Formula & Symmetry & System & Method & Result & measured \\
\hline
BaI$_3$Rb & Pnma & - & r2SCAN & density 3.84 g/cm3; energy relative to competing phases 38 meV atom⁻¹; cohesive energy (E$_{coh}$) 3.23 eV atom⁻¹ & - \\
FeNa$_2$O$_4$Sc & P2/m & - & r2SCAN & density 3.95 g/cm3; energy relative to competing phases 38 meV atom⁻¹; cohesive energy (E$_{coh}$) 5.19 eV atom⁻¹ & - \\
RbMnFeS3 & Pnna & - & r2SCAN & net spin moment 0.0 μB/atom & - \\
FeF4 & P21/c & - & r2SCAN & average volume per atom 12 Å3/atom & - \\
Ag$_2$Br$_6$Ge & R$\bar{3}$ & - & G0W0@r²SCAN & lowest direct E$_g$^QP (G0W0 from r2SCAN) 2.08 eV; ΔE$_g$ (direct minus fundamental, G0W0 from r²SCAN) 0.11 eV & - \\
BCs$_3$O$_3$ & Cmcm & without spin polarization & PBE & formation enthalpy -1.9 eV atom⁻¹ & - \\
CeSiO4 & I41/amd & - & HSE06 & calculated min. direct gap 3.39 eV; density 5.14 g/cm3 & - \\
MnScO3 & R3 & - & r2SCAN & average volume per atom 11 Å3/atom & - \\
K$_2$O$_6$RuSb & R$\bar{3}$ & - & r2SCAN & density 4.41 g/cm3 & - \\
HgIBr & P212121 & - & r2SCAN & density 5.80 g/cm3; energy relative to competing phases 7 meV atom⁻¹; cohesive energy (E$_{coh}$) 1.48 eV atom⁻¹ & - \\
β-Mg$_2$O$_7$P$_2$ & C2/m & - & r2SCAN & density 3.15 g/cm3; energy relative to competing phases -20 meV atom⁻¹; cohesive energy (E$_{coh}$) 5.50 eV atom⁻¹ & Mg2O7P2 (monoclinic, P21/c): density 3.058 g/cm³ \\
Fe$_2$MnSb & Fm$\bar{3}$m & - & r2SCAN & density 8.59 g/cm3; energy relative to competing phases 282 meV atom⁻¹; cohesive energy (E$_{coh}$) 3.61 eV atom⁻¹; Fermi-level density of states 0.67 per eV per atom & - \\
HfO$_3$Zn & R3c & - & HSE06 & calculated min. direct gap 5.38 eV & - \\
S$_4$Tl$_5$Y & P2/m & - & r²SCAN+rVV10 & net spin moment 0.0 μB/atom & - \\
ClFeO & Cm & element: Fe & r²SCAN+U+V (U and V by linear response) & highest r2SCAN+U+V on-site magnetic moment 4.00 Bohr magnetons & - \\
BiHg$_3$I$_3$ & R3m & - & r²SCAN+rVV10 & average volume per atom 39 Å3/atom & - \\